Calculated properties

Calculations on LaZnGa2Al4 [P4/mmm] with GGA-PBEsol yield an incompressibility of 77 GPa. With vdW-DF2, we obtain for K2NbSbO6 [Fm-3m] (remark: doubtful: it includes the strain energy of another functional's geometry) a formation energy of -2.2 eV/atom. Calculations on SbPO2F6 [P-1] with HSE06+D3(BJ) yield a theoretical electronic band gap of 7.1 eV. Calculations on ordered TaAs0.5P0.5 [R3m] with GGA-PBEsol yield a ρλ perpendicular to the c-axis of 11.71 10⁻¹⁶ Ω m², a Poisson's ratio (Hill) of 0.329, a longitudinal wave velocity of the polycrystalline aggregate of 4.934 km s⁻¹, a vt (polycrystal) of 2.491 km s⁻¹ and a Debye temperature (elastic) of 327.2 K.